Simulation summary

[HSE06 on r2SCAN geometries] non-crystalline Ga-Zn oxide of metal composition Ga:Zn = 1:5, Zn atom (bonded to 4 O; 3.75 Å from the defect) at an O vacancy holding two H (charge +2; as one H on metal and a hydroxyl; the missing O was bonded to 2 Ga and 1 Zn; nearest metals Ga at 1.7 Å, Zn at 2.0 Å, Ga at 2.9 Å, Zn at 3.0 Å and Ga at 3.3 Å) (remark: such values missed their lab check; a learned potential made the glass): C_Q (e²qQ/h) of ⁶⁷Zn = 28.9 MHz
[r²SCAN] amorphous 1:3:6 indium-gallium-zinc oxide, Zn atom (bonded to 4 O; 3.68 Å from the defect) at an O vacancy (charge 0; the missing O was bonded to 2 Ga and 1 Zn; nearest metals Ga at 1.0 Å, Ga at 2.0 Å, Zn at 2.4 Å, Zn at 3.1 Å and Zn at 3.6 Å) (remark: such values missed their lab check; a learned potential made the glass): C_Q (e²qQ/h) of ⁶⁷Zn = -34.8 MHz, electric-field-gradient (EFG) asymmetry η = 0.84
[LAK on r2SCAN geometries] non-crystalline Ga-Zn oxide of metal composition Ga:Zn = 1:2, Zn atom (bonded to 4 O; 3.92 Å from the defect) at an O vacancy with one H 4.0 Å away (charge -1; as H on metal; the missing O was bonded to 1 Ga and 2 Zn; the metals nearest to the vacant site are Zn at 1.4 Å, Zn at 1.7 Å, Ga at 2.1 Å, Ga at 3.1 Å and Zn at 3.2 Å) (remark: such values missed their lab check; a learned potential made the glass; metals trap two of the electrons, and in HSE06 such forms are almost never as stable as charge +1; the sign means little, as η is near 1): C_Q (e²qQ/h) of ⁶⁷Zn = 20.0 MHz
[LAK on r2SCAN geometries] amorphous 2:1:2 indium-gallium-zinc oxide, Zn atom (bonded to 4 O at 1.92 to 2.03 Å), pristine, quenched model 6 (remark: such values missed their lab check; a learned potential made the glass): C_Q (e²qQ/h) of ⁶⁷Zn = -17.8 MHz
[LAK on r2SCAN geometries] amorphous In-Ga-Zn oxide (In:Ga:Zn = 1:2:1), Zn atom (bonded to 4 O; 3.80 Å from the defect) at an O vacancy with one H 3.5 Å away (charge -1; as H on metal; the missing O was bonded to 1 In and 2 Ga; the metals nearest to the vacant site are In at 1.5 Å, Ga at 1.7 Å, In at 2.6 Å, Ga at 2.9 Å and Ga at 3.2 Å) (remark: such values missed their lab check; a learned potential made the glass; metals trap two of the electrons, and in HSE06 such forms are almost never as stable as charge +1): C_Q (e²qQ/h) of ⁶⁷Zn = -13.1 MHz
[r²SCAN] non-crystalline In-Zn oxide of metal composition In:Zn = 1:2, Zn atom (bonded to 4 O and 1 H; to 4 O without the defect; 2.09 Å from the defect) at interstitial H (charge -1; as H on metal; nearest metals In at 1.8 Å, Zn at 1.9 Å, Zn at 2.1 Å, In at 2.9 Å and In at 2.9 Å) (remark: such values missed their lab check; a learned potential made the glass; usually not the lowest form at this charge): C_Q (e²qQ/h) of ⁶⁷Zn = -14.3 MHz, electric-field-gradient (EFG) asymmetry η = 0.85
[LAK on r2SCAN geometries] non-crystalline Ga-Zn oxide of metal composition Ga:Zn = 1:1, Zn atom (bonded to 4 O; 3.02 Å from the defect) at an O vacancy holding one H (charge -1; as H on metal; the missing O was bonded to 2 Ga and 1 Zn; nearest metals Ga at 1.4 Å, Ga at 2.0 Å, Zn at 2.0 Å, Ga at 3.3 Å and Ga at 3.5 Å) (remark: such values missed their lab check; a learned potential made the glass; metals trap two of the electrons; includes a lasting rearrangement of the glass): C_Q (e²qQ/h) of ⁶⁷Zn = -11.0 MHz
[HSE06 on r2SCAN geometries] amorphous 5:1:6 indium-gallium-zinc oxide, Zn atom (bonded to 4 O; 3.32 Å from the defect) at an O vacancy (charge 0; the missing O was bonded to 2 In and 2 Zn; nearest metals In at 1.6 Å, In at 1.9 Å, Zn at 2.3 Å, Zn at 2.7 Å and Zn at 2.9 Å) (remark: such values missed their lab check; a learned potential made the glass): C_Q (e²qQ/h) of ⁶⁷Zn = -19.6 MHz